First-principles data

| Crystal | Space group | Case | Functional | ΔE_sub [eV] |
|---|---|---|---|---|
| NbIr | P4/mmm | In substituting for Nb, 1 in 16 | r2SCAN+rVV10 | 0.93 |